Calculated properties

O-deficient site (V_O) with added S close to the a-HfO₂/a-InGaZnO₄ interface, 0.8 Å into the a-InGaZnO₄ from interface 1
functional: HISS
remark: one site in one model; a metastable level in HSE06; the passivant doesn't stay bonded at the defect; includes a wider rearrangement of the stack; an unsure charge correction; the same calculation in HSE06 missed its lab check
+5/+4 CTL referenced to the VBM of amorphous InGaZnO₄: 2.00 eV

Zn on Si's site near the interface of amorphous SiO2 on amorphous InGaZnO4, 1.1 Å into the amorphous SiO2 from interface 1, at a site bonded to 4 O
functional: r2SCAN
remark: one site in one model; a metastable level in HSE06; includes a wider rearrangement of the stack; not converged with the cell's size; the same calculation in HSE06 missed its lab check
-1/-2 CTL referenced to the VBM of amorphous InGaZnO₄: 0.54 eV

N on O's site near the interface of amorphous Al2O3 on amorphous InGaZnO4, 1.8 Å into the amorphous InGaZnO4 from interface 2, at a site bonded to 2 In + 2 Zn
functional: TASK
remark: one site in one model; a metastable level in HSE06; the glass itself may hold the carrier; includes a wider rearrangement of the stack; not converged with the cell's size; the same calculation in HSE06 missed its lab check
+2/+1 CTL referenced to the VBM of amorphous InGaZnO₄: 0.74 eV